Simulation summary

low-density a-InGaZnO<sub>4</sub> model with ρ = 5.53 g·cm⁻³, In atom (with a share of the trapped electrons; neighbours O at 2.10, 2.36, 2.55 and 2.60 Å; nearest metal In at 3.32 Å; 1.81 Å from the defect) at an O vacancy (charge 0; the missing O was bonded to 3 In; nearest metals In at 1.8 Å, In at 2.3 Å, In at 2.3 Å, Ga at 3.6 Å and Zn at 3.6 Å); LAK on r2SCAN geometries (remark: such values missed their lab check, which had only other elements; a learned potential made the glass); ¹¹⁵In NMR quadrupolar coupling parameter C_Q: -437 MHz; asymmetry η<sub>Q</sub> of the quadrupole coupling tensor: 0.39
a-In-Ga-O (cation ratio In:Ga = 3:1), In atom (bonded to 6 O; to 5 O without the defect; 3.92 Å from the defect) at an O vacancy (charge 0; the missing O was bonded to 2 In and 1 Ga; nearest metals Ga at 1.6 Å, In at 2.0 Å, In at 2.6 Å, In at 2.9 Å and In at 3.7 Å); HSE06 on r2SCAN geometries (remark: such values missed their lab check, which had only other elements; a learned potential made the glass); ¹¹⁵In NMR quadrupolar coupling parameter C_Q: 121 MHz